Q: What does LAK on r2SCAN geometries give for a Zn atom (neighbours O at 1.94, 2.00, 2.06 and 2.20 Å; nearest metal Zn at 3.11 Å; 2.09 Å from the defect) at an O vacancy (charge +1; the missing O was bonded to 2 In and 2 Zn; nearest metals Zn at 1.8 Å, In at 2.0 Å, Zn at 2.1 Å, In at 2.4 Å and Ga at 3.4 Å) in amorphous phase of InGaZnO4 (270 K/ps quench) (remark: not checked against measurements; a learned potential made the glass; it may ionize in a larger cell; the isotropic part lacks core polarization; this form is never the stable one in HSE06)?
A: The isotropic ⁶⁷Zn hyperfine coupling is 56.1 MHz, the principal ⁶⁷Zn hyperfine value (smallest in size) is 52.7 MHz, the principal ⁶⁷Zn hyperfine value (middle in size) is 53.9 MHz and the principal ⁶⁷Zn hyperfine value (largest in size) is 61.6 MHz.